{"compound": "Zr5GeSb3", "space_group": "P63/mcm", "system": "r2SCAN structure", "method": "HSE06 + Boltzmann transport with a constant mean free path", "remark": "not checked against measurements", "transverse orbital magnetoresistance Δρ/ρ (averaged over three axes, with field times mean free path at 100 T nm) [%]": 5.0, "transverse orbital magnetoresistance Δρ/ρ (averaged over three axes, with field times mean free path at 1000 T nm) [%]": 94, "longitudinal orbital magnetoresistance Δρ/ρ (averaged over three axes, with field times mean free path at 100 T nm) [%]": 2.7, "longitudinal orbital magnetoresistance Δρ/ρ (averaged over three axes, with field times mean free path at 1000 T nm) [%]": 38}